Compound; Case; Theory; Remark; Result
perovskite-phase LaScO3; (110)-oriented film under -2% biaxial strain, Pnma phase, pseudocubic axes with a ≤ b, single domain, constant strain, T = 0 K; GGA-PBEsol; not checked against measurements; "mean zero-frequency dielectric permittivity ε(0) 29.0; out-of-plane static dielectric constant 28.6; static relative permittivity along the a axis 29.6; static relative permittivity along the b axis 29.6; c-axis static dielectric constant 27.8"
amorphous Ga-Zn oxide (Ga:Zn = 1:1); "Ga atom (bonded to 4 O; 2.50 Å from the defect) at interstitial H (charge +1; as a hydroxyl; nearest metals Ga at 2.4 Å, Ga at 2.5 Å, Ga at 2.5 Å, Zn at 2.6 Å and Zn at 2.7 Å)"; r²SCAN; "such values missed their lab check; a learned potential made the glass; the sign means little, as η is near 1"; "gallium-71 quadrupolar coupling C_Q 12.4 MHz; electric field gradient asymmetry parameter 0.95"
gaseous RuHF5; -; ωB97M(2)//PBE0-D3(BJ); a species has a lower, rearranged form; E(BS singlet) − E(triplet) 25.9 kJ mol⁻¹
Te(tBu)2 adsorbed on bare Cu(111); undissociated, 0.67 molecules/nm²; rev-vdW-DF2; -; shortest Te(adsorbate)-Cu(surface) bond length 2.65 Å